Relaxed structures from a DFT study of interstitial C near the interface of amorphous HfO2 on amorphous InGaZn4O7

They can include metastable forms and reference structures, such as a clean host or a free molecule. Learned potentials proposed many of the starting structures, and made any amorphous part.

A periodic cell (CGa22Hf80In22O314Zn88, charge +4), relaxed in HSE06:
527
Lattice="11 11 0 -11 11 0 0 0 26.5684" pbc="T T T"
O -6.632 8.66 0.032
O 4.39 8.758 0.062
O 0.14 7.244 0.626
O 2.945 17.479 0.573
O -0.06 18.18 0.563
O 2.975 6.552 0.678
O 6.804 9.089 0.731
In 1.496 2.489 0.815
Zn 1.987 8.257 0.836
In 1.258 13.692 0.786
O -4.307 8.991 0.925
O -1.402 9.51 0.938
Zn -0.113 10.95 0.868
O -1.325 20.528 0.871
O 1.697 10.091 0.996
Zn 0.117 21.806 1.009
Zn -3.76 7.129 1.082
Zn -3.693 18.148 1.067
O -4.895 5.556 1.304
Zn -8.18 8.374 1.311
O -9.158 9.986 1.347
Zn 5.904 12.862 1.348
O -4.909 16.629 1.318
O 1.345 4.47 1.362
Zn 3.22 11.281 1.4
In 7.989 10.592 1.504
O -5.815 11.071 1.5
Zn -5.268 12.955 1.498
O 1.244 15.608 1.46
In -3.157 10.573 1.599
Zn 5.194 9.216 1.774
Zn 4.25 5.627 1.928
O -0.321 12.659 1.95
Zn 4.334 16.979 1.932
O -0.189 1.611 1.959
Zn -7.691 11.037 2.073
O 5.067 11.134 2.102
O 7.75 12.549 2.148
Zn -0.985 7.948 2.188
Zn -0.855 18.934 2.205
O 2.476 12.834 2.315
O -3.396 12.505 2.371
Zn -5.553 9.205 2.497
O -8.443 12.797 2.458
O -5.931 14.543 2.544
O -2.154 4.173 2.629
O 5.316 14.244 2.591
Ga -1.746 2.418 2.677
Zn -4.161 4.379 2.677
O -2.674 7.205 2.787
O -6.825 7.812 2.769
Ga -1.855 13.383 2.788
O -2.279 15.133 2.763
Zn -4.244 15.511 2.795
O -2.629 18.222 2.757
Zn 1.203 5.081 3.118
O 5.126 7.912 3.173
Zn 1.406 16.219 3.237
O 3.188 5.514 3.579
O -3.979 9.963 3.578
O 7.541 10.251 3.642
Zn 0.887 12.777 3.628
In 3.618 14.15 3.634
O 3.378 16.441 3.615
Zn 0.839 1.661 3.7
O -0.043 6.435 3.723
O 0.033 17.509 3.716
In -7.463 14.114 3.795
O -0.863 9.148 3.937
O -6.986 10.491 3.916
O -0.778 20.153 3.908
Zn 5.865 11.301 4.017
In -2.088 5.64 4.152
C 4.658 8.383 4.227
In -2.037 16.693 4.173
O 1.528 3.473 4.341
Zn 8.161 8.532 4.298
O 4.245 9.607 4.293
O -1.212 1.82 4.415
Zn -2.975 8.552 4.371
Zn -5.25 11.239 4.391
O 1.653 14.461 4.358
Zn 9.4 10.893 4.483
O -1.097 12.81 4.474
Ga 3.638 18.118 4.473
O -4.015 4.781 4.62
O 1.974 8.216 4.604
O 2.173 19.337 4.631
Zn -1.113 10.904 4.695
O -4.061 15.985 4.711
Ga 0.147 7.896 4.832
Ga 0.367 18.983 4.798
O 4.901 12.88 4.914
Ga 2.931 6.625 4.986
O 1.424 11.252 5.035
O -6.071 13.098 5.031
Ga -8.24 10.039 5.141
O -9.589 11.359 5.078
O 4.566 7.62 5.274
Ga 2.577 9.827 5.322
Zn 6.2 14.26 5.449
Zn -4.752 14.427 5.531
O -5.984 7.391 5.639
O -2.825 7.129 5.654
O -2.787 18.197 5.703
Zn 0.787 4.461 5.875
O -1.14 4.853 5.904
Zn 0.977 15.586 5.893
O -1.028 15.893 5.858
Zn -1.6 2.924 6.068
Zn -4.605 6.058 6.062
Zn -1.488 13.999 6.12
O -2.134 10.414 6.213
O 8.909 10.505 6.279
O 5.954 10.757 6.304
O 2.179 5.774 6.388
O -5.023 10.86 6.35
O 2.213 16.952 6.421
Zn -4.437 17.172 6.414
O -0.045 7.83 6.638
Ga 1.21 12.285 6.616
O 0.018 18.905 6.595
Ga 1.152 1.258 6.655
Zn 4.634 12.201 6.727
O -3.3 13.411 6.73
O 7.617 13.352 6.738
Zn -5.69 8.968 6.766
Zn -6.396 12.247 6.782
O 0.301 2.85 6.944
O -7.633 9.649 6.857
O 0.415 13.899 6.888
O 5.289 15.428 6.866
Zn 5.252 9.101 6.992
O 3.268 9.498 6.956
Ga -3.385 11.504 6.977
Ga 7.555 11.452 6.996
O -5.694 15.559 6.963
In -1.69 6.52 7.349
In -1.507 17.518 7.317
O 2.84 12.094 7.426
Zn -0.851 20.531 7.389
Zn -0.879 9.538 7.461
O -8.193 12.195 7.485
Zn 3.633 16.194 7.499
Zn 3.623 5.122 7.675
O 0.186 11.203 7.704
Zn 1.816 18.417 7.703
O -10.734 11.124 7.789
O 5.843 7.556 7.884
O -3.428 5.46 8.007
O -3.262 16.383 8.017
Zn 1.411 7.234 8.059
O -4.709 8.301 8.349
In -4.42 14.59 8.447
In 6.509 14.588 8.422
Ga -8.387 10.414 8.465
Ga 2.58 10.365 8.525
O 5.236 12.905 8.482
O -5.777 12.995 8.5
Zn 0.575 3.828 8.718
O -0.156 5.696 8.68
Zn 0.666 14.849 8.692
O -0.228 16.585 8.708
O 3.157 6.699 8.835
O -1.682 8.331 8.796
O 7.554 11.135 8.79
O -3.365 11.232 8.774
O -1.646 19.348 8.802
O 1.335 9.018 8.918
O 2.615 15.057 8.925
O 3.493 17.81 8.884
O 1.524 19.955 8.886
O 2.525 4.028 9.002
Zn -7.72 13.254 9.243
Zn 3.332 13.267 9.196
Ga 0.25 11.895 9.431
Ga 0.224 0.875 9.472
Zn 4.384 8.105 9.469
Zn -6.417 8.319 9.461
In -4.217 17.423 9.542
In -4.305 6.412 9.625
O 4.177 10.082 9.561
O -6.837 10.222 9.606
Zn -5.294 11.505 9.633
Zn 5.706 11.417 9.673
O -0.366 2.54 9.815
In -3.365 9.305 9.826
O 2.045 11.69 9.847
O -0.277 13.57 9.795
O -8.994 11.682 9.904
In 7.939 9.431 10.007
O 5.341 15.829 10.021
O -5.657 15.92 10.051
Ga -0.706 5.946 10.438
In -0.138 8.979 10.42
O 10.05 10.824 10.376
O -0.939 10.91 10.378
Zn -2.765 12.316 10.447
O -3.663 14.092 10.415
O 7.375 14.126 10.404
Ga -0.688 16.897 10.441
In 0.046 19.925 10.38
In 3.284 5.416 10.523
O 6.261 8.159 10.549
Zn 8.229 12.387 10.532
In 3.297 16.444 10.468
O -2.548 6.111 10.838
O -2.544 17.106 10.845
O -4.949 7.958 10.851
O 4.101 13.011 11.033
O 0.501 7.141 11.094
O -4.123 10.961 11.116
O -6.951 13.085 11.065
O 0.578 18.057 11.077
O 6.955 11.014 11.187
Zn -5.446 14.329 11.387
Zn 5.579 14.307 11.377
O 3.818 7.295 11.466
O -2.09 8.887 11.516
In -7.681 10.935 11.55
Zn -2.548 4.275 11.63
In 3.343 10.947 11.557
Zn -2.557 15.239 11.594
O -1.887 19.845 11.637
O -0.525 4.559 11.656
O -0.573 15.526 11.685
Zn -0.216 2.635 11.782
Zn -0.212 13.602 11.765
O -9.426 9.74 11.947
O 1.579 9.834 11.958
Zn 2.106 7.985 12.096
O 2.308 15.552 12.083
O 3.744 17.843 12.103
O 2.376 4.675 12.218
Zn 2.099 18.896 12.201
Ga 5.324 8.049 12.262
Zn -1.633 10.654 12.272
Zn 9.53 10.655 12.336
O -1.932 12.619 12.292
O 9.128 12.607 12.35
Zn -8.246 13.643 12.45
Zn 2.783 13.633 12.411
Zn -2.629 18.319 12.535
Zn -2.667 7.372 12.556
Ga -5.819 7.917 12.583
O -6.301 9.694 12.582
O 4.798 9.757 12.558
O 1.021 1.816 12.985
Zn -4.663 10.779 12.965
Zn 6.404 10.851 13.04
O 1.045 12.819 12.977
Zn 0.537 5.504 13.084
Zn 0.546 16.437 13.063
O -5.892 15.006 13.193
O 5.172 14.996 13.167
O 6.519 7.07 13.251
O -4.419 7.026 13.416
O -7.262 11.896 13.465
O 3.796 11.918 13.468
O -2.846 15.106 13.513
O -2.776 4.129 13.553
Zn 3.5 16.101 13.609
O 1.504 7.16 13.718
Zn -9.9 10.844 13.747
Zn 1.034 10.881 13.714
O -1.364 6.664 13.848
O -4.481 12.618 13.797
O 1.409 18.087 13.801
Zn 3.449 4.94 13.867
O -0.799 9.983 13.872
O 6.616 12.662 13.854
Ga -2.758 13.283 13.86
Ga 8.345 13.312 13.933
Zn -4.532 16.123 13.888
O -1.398 17.629 13.853
Zn -4.487 5.081 13.974
O -0.746 20.981 13.979
Zn -0.193 8.147 14.307
O -3.84 9.605 14.307
O 7.201 9.601 14.322
O 2.987 14.182 14.401
Zn -0.234 19.099 14.356
O 2.907 3.103 14.454
O -0.058 4.293 14.628
Zn -6.907 10.226 14.629
Zn 4.09 10.265 14.641
O -0.083 15.237 14.614
O -6.458 8.181 14.732
Hf -6.207 13.195 14.727
Hf 4.845 13.251 14.697
O 4.518 8.242 14.799
O -8.786 9.685 14.9
O 2.185 9.765 14.918
Hf 1.047 2.639 15.02
Hf 1.157 13.701 14.984
O -1.546 1.631 15.236
O -1.724 12.524 15.171
Hf -1.752 16.226 15.288
Hf -1.697 5.286 15.352
Hf 2.597 7.74 15.416
Hf -2.251 10.335 15.385
O 3.132 16.735 15.434
Hf 2.6 18.685 15.434
O 3.05 5.763 15.547
Hf -4.477 7.853 15.534
Hf 6.514 7.888 15.479
Hf 8.797 10.276 15.458
O -3.769 16.918 15.506
O -3.712 5.91 15.606
O -9.983 11.799 15.632
O 0.956 11.89 15.636
O -6.224 11.662 16.047
O 4.803 11.7 16.031
O 5.136 14.784 16.047
O 0.649 7.936 16.127
O -2.508 8.344 16.105
O -5.955 14.763 16.067
O -2.482 19.32 16.095
O -2.779 3.79 16.24
O -2.866 14.756 16.188
O 0.669 18.939 16.173
O 7.591 11.506 16.523
O -0.733 10.001 16.616
O -3.448 11.453 16.584
O 1.789 3.286 16.817
O 1.852 14.312 16.805
O -0.738 20.97 16.765
Hf -9.662 10.225 16.905
Hf 1.321 10.288 16.876
O -5.594 6.575 17.022
O 5.42 6.574 17.008
O -5.1 9.099 17.039
O 5.95 9.109 17.017
O -1.16 6.036 17.141
Hf 3.401 15.627 17.116
O -1.245 16.982 17.055
Hf 3.342 4.614 17.211
O -8.059 8.762 17.186
O 2.9 8.764 17.206
Hf -2.264 13.086 17.208
Hf 8.771 13.101 17.243
Hf -4.425 15.735 17.328
Hf -4.388 4.738 17.373
Hf -0.89 8.053 17.449
Hf -0.844 18.944 17.51
Hf -5.135 11.063 17.693
Hf 5.887 11.085 17.655
O -0.746 14.491 18.012
O -0.739 3.519 18.096
Hf 4.511 7.945 18.146
O -9.053 11.654 18.127
O 1.967 11.689 18.106
Hf -6.499 7.94 18.189
O -0.818 1.041 18.318
O -0.852 12.027 18.297
O -3.735 13.887 18.325
O 7.265 13.895 18.333
O 2.975 17.229 18.306
O 3.001 6.243 18.402
Hf 0.922 2.277 18.517
Hf 0.914 13.287 18.498
O -6.092 15.29 18.51
O 4.897 15.277 18.497
O 0.354 9.382 18.639
O -3.311 16.857 18.739
O 0.454 20.251 18.7
O -3.297 5.854 18.756
O -2.227 8.676 18.923
O 4.744 9.894 18.939
O -2.22 19.649 18.911
O -6.267 9.894 19
O -3.508 11.286 19.047
O 7.524 11.31 18.986
Hf -1.409 16.081 19.137
O 0.179 17.629 19.149
O 2.352 3.814 19.184
Hf -1.42 5.124 19.184
O -5.882 12.508 19.227
O 5.109 12.496 19.197
O 2.316 14.796 19.194
O 0.314 6.845 19.356
Hf -1.635 10.618 19.582
Hf 9.36 10.601 19.563
O -5.36 7.422 19.839
O 5.577 7.385 19.821
Hf 1.828 16.678 20.017
Hf 1.857 5.681 20.106
Hf -6.785 14.247 20.094
Hf 4.179 14.226 20.063
Hf -3.349 18.567 20.164
Hf -3.325 7.661 20.257
Hf -3.768 13.008 20.309
Hf 7.208 13.013 20.289
O -2.354 3.667 20.397
Hf 1.057 8.767 20.381
O -2.331 14.622 20.374
O 0.643 2.032 20.524
Hf 4.368 10.97 20.539
O 0.64 12.97 20.51
Hf 1.161 19.901 20.479
Hf -6.592 11.017 20.589
O 2.74 18.568 20.618
O 2.417 10.277 20.674
O -8.552 10.395 20.68
O -0.053 15.638 20.732
O -0.049 4.685 20.754
O 2.694 7.538 20.782
O 8.98 12.148 20.83
O -1.997 6.402 20.926
O -2.004 12.128 20.863
O -2.006 17.369 20.904
O -0.114 10.331 21.06
O -5.077 14.447 21.101
O 5.885 14.425 21.095
O -0.117 21.406 21.052
O -7.623 12.721 21.204
O 3.351 12.66 21.171
O 3.529 15.96 21.179
O 3.531 4.933 21.263
O -2.618 9.517 21.311
O 8.39 9.534 21.265
O 6.188 11.514 21.382
Hf -0.987 2.753 21.544
O -4.805 11.552 21.468
Hf -0.967 13.742 21.549
Hf -6.296 7.415 21.668
Hf 4.703 7.376 21.686
O 4.8 9.42 21.825
O -6.211 9.454 21.878
Hf 1.609 11.744 21.872
Hf -9.39 11.835 21.895
O -0.034 18.976 22.041
O -0.026 7.947 22.083
O 6.776 7.904 22.056
O -4.238 7.954 22.146
O 1.385 16.926 22.293
Hf -0.782 5.892 22.445
O 1.392 5.88 22.407
Hf -0.777 16.887 22.413
Hf 6.739 9.969 22.51
Hf -4.295 10.006 22.644
O -5.289 5.917 22.661
O 5.725 5.897 22.714
O 7.815 13.544 22.665
O -3.146 13.557 22.687
O 1.64 3.102 22.886
Hf -1.029 9.9 22.893
O 1.73 14.134 22.891
Hf 6.501 15.109 22.931
Hf -1.047 20.899 22.864
O -0.183 1.137 22.984
O -9.485 9.72 23.025
O -0.144 12.141 22.977
Hf -4.486 15.06 22.968
O 1.432 9.74 23.118
Hf 2.88 15.633 23.084
O -0.74 3.935 23.202
Hf 2.859 4.535 23.154
O -0.679 14.949 23.203
O 3.568 18.401 23.35
O -2.723 5.531 23.428
O 3.615 7.453 23.429
Hf 1.577 7.698 23.448
O -2.713 16.48 23.422
Hf 1.526 18.684 23.464
O -2.679 10.906 23.555
O 8.274 10.879 23.559
O -6.414 14.47 23.622
O 4.593 14.537 23.618
O -2.102 8.3 23.833
O -8.551 11.933 23.797
O 2.471 11.888 23.827
O -2.146 19.288 23.767
Hf -3.839 18.071 24.039
Hf -3.868 7.116 24.106
O 5.651 11.679 24.209
O 6.103 8.928 24.342
O -5.293 11.694 24.312
Hf 0.42 2.476 24.506
O -4.855 8.962 24.468
Hf 7.715 12.552 24.546
Hf 0.477 13.537 24.464
O -0.051 17.736 24.501
O 0.014 6.767 24.565
Hf -3.249 12.516 24.628
Hf 4.009 12.983 24.849
O 2.426 16.734 24.762
O -0.253 20.735 24.799
Zn -1.948 4.192 24.872
O 2.525 5.7 24.85
O -0.276 9.798 24.915
Hf -6.942 12.889 24.88
O 7.118 14.609 24.924
Zn -1.899 15.175 24.886
Hf -9.168 10.432 25.028
O -3.866 14.592 24.969
O -1.535 2.123 25.139
Hf 1.764 10.477 25.104
O -1.491 13.169 25.121
O -5.372 6.19 25.255
O 5.643 6.206 25.284
O 2.125 8.425 25.32
O 2.098 19.407 25.288
Hf -7.091 7.18 25.411
O 2.301 2.997 25.5
Hf 3.961 7.187 25.468
O 2.338 13.998 25.531
Hf -1.164 19.135 25.647
O -0.123 4.175 25.71
Hf -1.156 8.141 25.669
Hf 5.63 10.239 25.743
O -7.355 11.079 25.831
O -0.04 15.149 25.776
O -2.781 7.012 25.948
O -2.818 18.023 25.896
O 0.796 0.927 26.025
Hf -5.435 10.228 26.031
O 3.705 11.176 25.97
O 0.757 12.036 26.007
Zn 5.879 15.45 26.23
Zn -5.081 15.457 26.249
Hf 1.074 5.617 26.283
O -3.677 11.383 26.294
O 7.139 11.495 26.294
Hf 1.071 16.738 26.343
O -6.001 13.725 26.435
O 5.035 13.688 26.397
